rhombohedral AsCe₂N(112̄0) slab in R3̄m, 5.6 Å slab | DFT-PBEsol | surface energy σ 1.34 J m⁻²
monoclinic AsIn₂Sb(010) slab in Cm, 6.7 Å slab | DFT-r2SCAN (remark: doubtful: it includes the strain energy of another functional's geometry) | surface energy σ 0.52 J m⁻²
orthorhombic Ge₂MoSi₂W(100) slab in Cmmm, 9.3 Å slab | DFT-r2SCAN (remark: doubtful: it includes the strain energy of another functional's geometry) | surface energy σ 2.04 J m⁻²
LaCuOS in P4/nmm, (100) surface, 5.9 Å film | SevenNet-l3i5 (machine-learned potential) | surface energy σ 0.72 J m⁻²
GdGaO3 in C2/m, (001) surface, 17.3 Å film | r2SCAN+D3(BJ) (remark: doubtful: it includes the strain energy of another functional's geometry) | surface energy σ 2.12 J m⁻²
orthorhombic As₂CdRbY(010) slab in Cmc2₁, 15.0 Å slab | PET-OMat-S (machine-learned potential) | surface energy σ 0.73 J m⁻²
hexagonal C₂SiTi(112̄0) slab in P6₃mc, 4.8 Å slab | DFT-PBEsol | surface energy σ 2.17 J m⁻²
trigonal BrC₂Y₃(112̄0) slab in P3̄m1, 7.2 Å slab | DFT-PBE (remark: doubtful: it includes the strain energy of another functional's geometry) | surface energy σ 1.35 J m⁻²
rhombohedral Li₂O₆SbTa(112̄0) slab in R3̄, 5.2 Å slab | MACE-MPA-0 (machine-learned potential) | surface energy σ 0.85 J m⁻²
zinc-blende InP in F-43m, (110) surface, 6.2 Å film | DFT-PBE | surface energy σ 0.62 J m⁻² [expt.: surface energy = 0.86 J/m² ((110) face, fracture surface energy)]
orthorhombic Mo₄Ta(010) slab in Fmmm, 4.5 Å slab | DFT (LDA) | surface energy σ 3.03 J m⁻²
tetragonal AgAl₂Cu(110) slab in P4mm, 6.0 Å slab | DFT-PBE (remark: doubtful: it includes the strain energy of another functional's geometry) | surface energy σ 0.98 J m⁻²
PbSiGe2 in P3m1, (11-20) surface, 10.4 Å film | DFT (LDA) (remark: doubtful: it includes the strain energy of another functional's geometry) | surface energy σ 0.73 J m⁻²
La2Cu2In in P4/mbm, (101) surface, 5.3 Å film | PET-OMat-S (machine-learned potential) | surface energy σ 0.86 J m⁻²
rhombohedral BGaNSb(112̄0) slab in R3m, 7.0 Å slab | DFT-PBE (remark: doubtful: it includes the strain energy of another functional's geometry) | surface energy σ 0.30 J m⁻²
rutile ruthenium dioxide(001) slab, 9.4 Å slab | DFT-PBE | surface energy σ 1.61 J m⁻²